{"formula": "Si5C7", "sg": "Pm", "case": "neutral C vacancy (site 5 of 7), 24-atom cell", "xc": "HSE06", "theoretical energy gap between occupied and unoccupied states [eV]": 0.000}
{"formula": "Pb2RuBiO6(001) slab", "sg": "P21/c, #14", "case": "12.5-Å-thick slab", "xc": "SevenNet-l3i5 (machine-learned potential)", "remark": "not the ground state", "γ_surf [J/m^2]": 0.48}
{"formula": "HfTa3V4C8", "sg": "Pm", "case": "W substituting for V (site 2 of 4), 1 in 8", "xc": "r2SCAN", "energy of substitution [eV]": 1.18}
{"formula": "HfZr3Ni6", "sg": "Cm, #8", "xc": "PET-OMat-S (machine-learned potential)", "volume per atom [A^3/atom]": 15.3}